crystal & system & functional & remark & result \\
\hline
Sn_Ga + F near the interface of amorphous Al$_{2}$O$_{3}$ on amorphous InGaZnO$_{4}$ & 0.6 Å deep in a-InGaZnO$_{4}$, measured from interface 1 & DFT-HSE06 & one site in one model; a metastable level; includes a wider rearrangement of the stack; this method missed its lab check & transition level above valence band of amorphous InGaZnO4 (+2/+1) 1.41 eV \\
H interstitial near the amorphous SiO$_{2}$/amorphous InGaZnO$_{4}$ interface & depth of 6.0 Å in amorphous SiO$_{2}$ from interface 2, 1 O neighbor(s) in charge state +1, 1 Si neighbor(s) in charge state -1 & TASK & one site in one model; one charge is only metastable; its depth differs with its charge; the same calculation in HSE06 missed its lab check & transition level above valence band of amorphous InGaZnO4 (+1/0) 5.27 eV; transition level above valence band of amorphous InGaZnO4 (+1/-1) 3.91 eV; transition level above valence band of amorphous InGaZnO4 (0/-1) 2.56 eV \\